DFT results

* Zr2Ir (space group I4/mcm): DFT (LDA) magnetic moment per atom 0.00 μB/atom
* Hg1 Mg3 Te16 Zn12(001) surface (space group I-4m2, No. 119): DFT-r2SCAN surface energy per unit area 0.40 J/m²
* Nb6 Si5(121) surface (space group Ibam, No. 72): DFT-r2SCAN surface energy per unit area 2.14 J/m²
* B1 Fe4 Tm1 (space group P6/mmm, No. 191): DFT-r2SCAN bulk modulus 158 GPa
* Ca1 La1 Pt1 (space group Pnma, No. 62): DFT-r2SCAN atomic volume 28.1 Å³/atom
* N2 Sc3 Si1(10-12) surface (space group P6_3/mmc, No. 194): r2SCAN+rVV10 surface energy per unit area 2.02 J/m²
* As1 Bi1 O1 Sr4 (space group I4mm, No. 107): r2SCAN+rVV10 theoretical energy band gap 1.42 eV
* NbMnCo2 (space group Fm-3m): DFT-r2SCAN magnetic moment per atom 1.51 μB/atom
* B1 Lu1 Pt2 (space group P6_222, No. 180): r2SCAN+rVV10 bulk modulus 189 GPa
* α-cristobalite SiO2 (space group P41212), (112) surface: DFT-r2SCAN surface energy per unit area 1.71 J/m²; vs observed: SiO2 (phase not stated): mean surface energy = 0.287 J/m² (surface free energy in vacuo)
* Ga1 O1 Zr3 (space group Cmcm, No. 63): r2SCAN+rVV10 elongation of the Wulff shape 1.1, particle flatness (Wulff model) 1.05, fraction of the Wulff shape covered by the predominant {hkl} family 28 %, mean surface energy of the equilibrium morphology 2.002 J/m², nanoparticle formation energy (size 5 nm) -1.274 eV per atom, sphericity Ψ of the equilibrium particle shape 0.95
* stranskiite (CuZn2(AsO4)2): DFT-HSE06 (remark: the magnetic order is undecided) magnetic moment per atom 0.00 μB/atom